DFT results

Calculations on a Ga atom (bonded to 4 O at 1.81 to 1.90 Å) in amorphous InGaZnO$_4$ cooled from the melt at 270 K/ps (quenched, defect-free, sample ID 8) with LAK on r²SCAN geometries (remark: such values missed their lab check; a learned potential made the glass) yield a ⁷¹Ga quadrupolar coupling constant C_Q of -12.1 MHz.